DFT results

LaTaN2O (Fmmm), ε_[100] = +1.5%, uniaxial by HSE06 hybrid DFT => cell volume per atom 13.1 A^3/atom